tetragonal BeCd4Te5 (#82) by DFT (PBEsol) -> me* 0.09 mₑ
Cs3In3As2 (R-3m) by PET-MAD-S 1.6 (machine-learned potential) -> formation energy per atom -0.26 eV atom⁻¹
cotunnite (PbCl2) (#62), +2.25% shear, axes [010] and [100] by mTASK -> hole conductivity effective mass (directional harmonic mean) 2.051 mₑ
monoclinic Ag2GeS3 (#9) by rMGGAC -> me* 0.21 mₑ
MgZn4O5 (Immm), +1% biaxial strain in the (001) plane by rigid-ion Morse (force field) -> volume per atom 9.3 Å³ per atom
A15 Cr3Ge, -3% (111) biaxial strain by DFT (PBEsol) -> energy difference ΔE with respect to the unstrained lattice 34.62 meV/atom, average in-plane stress (tensile positive) -15.86 GPa
trigonal IrAgCu2Al4 (#156), ε_[0001] = +1.6%, uniaxial by hybrid DFT (HSE06) -> density of states N(E) averaged over approximately EF ± 0.2 eV 0.186 states/eV per atom
rhombohedral PtCo2Ge4 (#166) by MACE-MPA-0 (machine-learned potential) -> lowest Γ-point phonon frequency excluding acoustic modes (imaginary reported as negative) 77.93 cm-1
Ba3Sc2Bi4 (C2/m), +0.75% biaxial strain in the (100) plane by hybrid DFT (HSE06) -> theoretical min. direct gap 0.952 eV
hexagonal LuI3 (#176), +3.6% shear, axes [0001] and [11-20] by HSE06+D3 (remark: doubtful: the differences between the cells may be largely numerical noise or rounding) -> me* 0.72 mₑ
orthorhombic Ta3Pd (#65), P = 8 GPa by PET-OMat-S (machine-learned potential) -> volume per atom 16.7 Å³ per atom
cubic RhPd7 (#225) by RPA@r²SCAN (remark: doubtful: it includes the strain energy of another functional's geometry) -> formation energy per atom 0.00 eV atom⁻¹
monoclinic SbCl5 (#14), P = 2 GPa by r²SCAN+D3(BJ) -> lowest Γ-point phonon frequency excluding acoustic modes (imaginary reported as negative) 32.74 cm-1
Ag5Pd3Al (Imm2), -1.2% biaxial strain in the (010) plane by EAM (force field) -> volume per atom 15.9 Å³ per atom
trigonal Hg2Cd2SeTe3 (#156) by r²SCAN-L -> volume per atom 34.6 Å³ per atom
monoclinic Hg3S2Te (#9), chemically ordered, Cc by PET-OMat-S (machine-learned potential) -> formation energy per atom -0.12 eV atom⁻¹